| Formula | Space group | Method | Remark | Directional harmonic mean hole mass ⟨1/m_h*⟩⁻¹ [m_0] |
|---|---|---|---|---|
| tetragonal ScGaAlN3 | I4mm, #107 | MN15-L | - | 0.366 |
| trigonal InAl5As3Sb3 | P3m1, #156 | LDA | doubtful: the gap is so narrow that the bands may be inverted | 0.142 |
| orthorhombic GaAlNP | Pmc2_1, #26 | mBJ | - | 0.550 |
| cubic SrMg3Ge2 | Pn-3m, #224 | r²SCAN | doubtful | 0.632 |
| CsKAuP | Ama2 | r²SCAN | doubtful: two programs disagree under PBEsol | 2.915 |
| orthorhombic KLiCu2Br4 | I222, #23 | vdW-DF3-opt2 | - | 0.966 |
| tetragonal K2TlInCl8 | I-4, #82 | r²SCAN | doubtful | 2.727 |
| cubic Ca2ZrMnO6 | Fm-3m, #225 | PBEsol | not the ground state; doubtful | 2.472 |
| cubic NaScOsH6 | F-43m, #216 | r2SCAN+rVV10+SOC | - | 3.510 |
| orthorhombic Mg3BeC8 | Immm, #71 | LDA | doubtful | 1.366 |
| AgIn3P2Te2 | P-4m2 | r²SCAN | doubtful | 0.123 |
| trigonal GaGeP | P3m1, #156 | optPBE-vdW | - | 0.092 |